{"compound": "the gas-phase dissociative electron attachment e⁻ + InH2(OSiMe3) → InH(OSiMe3) + H⁻", "method": "B2GP-PLYP-D3(BJ)//ωB97X-D3(BJ)", "remark": "not checked against measurements", "thermochemical threshold energy at 0 K [eV]": 2.31}
{"compound": "gas-phase dissociative ionization e⁻ + GeHEt2 → GeEt2⁺ + H + 2 e⁻", "method": "ωB97M-V//ωB97X-D3(BJ)", "remark": "not checked against measurements", "thermochemical threshold energy at 0 K [eV]": 9.83}
{"compound": "Al", "space_group": "Fm-3m", "system": "cleavage through a sheet of Si on Al sites in the (111) plane, 3.63 Si per nm² or 1 per 4 primitive cells of the plane, neutral cell, cut between atomic planes 2.30 Å apart", "method": "r²SCAN", "remark": "not checked against measurements", "change in the rigid work of separation per Si atom (from the pure crystal's) [eV]": -0.14, "peak traction (in rigid separation) [GPa]": 13.1, "relative change in the peak traction (from the pure crystal's) [%]": -3.9}
{"compound": "Ir", "space_group": "#225", "system": "tin on a lattice site", "method": "r2SCAN + defect scattering theory", "residual resistivity in the dilute limit [μΩ cm per at.%]": 4.12}
{"compound": "dissociation of an isolated CBr2I molecule into CBrI and Br⁻ upon capture of a free electron", "method": "r2SCAN-D4//ωB97X-D3(BJ)", "remark": "not checked against measurements", "thermochemical threshold energy at 0 K [eV]": -0.80}
{"compound": "CHF3 adsorbed on hydroxylated monoclinic ZrO2(-111), with 4.5 bridging OH per nm²", "system": "coverage 0.75 per nm², intact", "method": "rev-vdW-DF2//r2SCAN+rVV10", "remark": "not checked against measurements", "adsorption energy (negative if bound) [eV]": -0.46}
{"compound": "non-crystalline In–Ga–Zn oxide with [In]:[Ga]:[Zn] = 4:2:3", "system": "O atom (bonded to 2 In, 1 Ga and 1 Zn; 3.75 Å from the defect) at interstitial H (charge +1; as a hydroxyl; nearest metals Zn at 2.3 Å, Zn at 2.4 Å, Zn at 2.4 Å, In at 2.5 Å and Ga at 3.0 Å)", "method": "r²SCAN", "remark": "such values missed their lab check; a learned potential made the glass; the sign means little, as η is near 1", "quadrupole coupling C_Q of ¹⁷O [MHz]": 2.72, "field-gradient asymmetry η": 0.92}
{"compound": "Ca single atom on freestanding graphene with a V6 hole (one C6 ring removed) edged by 6 substitutional N atoms", "method": "rev-vdW-DF2 on r2SCAN+rVV10 geometries", "remark": "the same calculation in r2SCAN+rVV10 missed its lab check", "binding energy (at its deepest site, against the free atom, positive if bound) [eV]": 7.04, "energy relative to an adatom on the pristine sheet (at its deepest site) [eV]": -6.13}
{"compound": "amorphous Al2O3 with 7.2 OH per nm²", "system": "MoCl5 adsorbed on a full inhibitor layer of ethanethiol (bound by EtSH + OH* → C2H5S* + H2O; 4.5 per nm²), 1.11 nm² cell", "method": "r2SCAN+rVV10", "remark": "not checked against measurements; one patch of a glass that a learned potential made; the slab has a lower form", "molecular adsorption energy (negative if bound) [eV]": -1.19}
{"compound": "bare CoSi2(111), ending in a Si-Co-Si trilayer", "system": "surface Co atom (bonded to 7 Si, and to Cl and Mo of the adsorbate; 0.4 Å below the adsorbate-free surface's top heavy atom) beside reacted MoCl5 (split into Cl3Mo (on Co and Si), Cl (on Co and Si) and Cl (on Si)), coverage 0.91 per nm²", "method": "RPBE ΔSCF on r2SCAN+rVV10 geometries", "remark": "its lab check passed, but had no case like this; other products may be lower", "core-level Co 2p3/2 binding-energy shift (relative to the substrate's own line) [eV]": -0.17}
{"compound": "reaction Ru(acac)(CO)* → Ru(acac)* + CO* on Ru/Si-terminated CsCl-type RuSi(110)", "system": "acac: acetylacetonate", "method": "r2SCAN+rVV10//rev-vdW-DF2", "remark": "this method puts whole depositions too far uphill", "reaction energy (each species adsorbed separately) [eV]": 0.55}
{"compound": "beta-Ga2O3", "space_group": "#12", "system": "molybdenum replacing gallium, in its lowest form at each charge", "method": "DD-r2SCAN", "remark": "not checked against measurements", "relaxation volume (charge +1, Fermi level at the valence band top) [Å³]": 5.0, "relaxation volume (charge +1, Fermi level at the conduction band bottom) [Å³]": 12.2}
{"compound": "ZrN (zirconium nitride)", "space_group": "#225", "system": "Al randomly substituted for Zr, 12.0 per 100 lattice sites, or 24% of the Zr sites", "method": "r2SCAN on PBEsol geometries", "density of states at the Fermi level [states/(eV atom)]": 0.24}
{"compound": "gas-phase dissociative ionization e⁻ + Hf(OMe)4 → Hf(OMe)3⁺ + OCH3 + 2 e⁻", "method": "PBE0-D3(BJ)//ωB97X-D3(BJ)", "remark": "not checked against measurements", "thermochemical threshold energy at 0 K [eV]": 10.84}
{"compound": "polar orthorhombic (Pca21) HfO2 with Ca on 3.12% of the cation sites and compensating vacancies on 1.56% of the O sites", "system": "(111) film at -3% biaxial strain, one quasi-random Hf31CaO63 cell, uniform polarization reversal through the tetragonal structure", "method": "r²SCAN", "remark": "not checked against measurements; the tetragonal structure is no minimum here, so the path may pass by others", "switching barrier [meV per formula unit]": 42.2, "energy of the reversed state relative to the start, with the dopants left in place [meV per formula unit]": 26.5, "spontaneous polarization (half the charge switched along c) [μC/cm²]": 52.0}
{"compound": "M-phase (P21/c) HfO2 (111) film with 5 layers of metal ions and vacuum on both sides", "system": "with 4 × (O replaced by NH) on each face per 49 Å² cell", "method": "r2SCAN+rVV10", "remark": "not checked against measurements; sensitive to the arrangement of H", "magnitude of the difference between its faces' vacuum levels [eV]": 0.01, "change in ionisation energy from the bare film (from the bulk band edge, mean of both faces) [eV]": -1.71}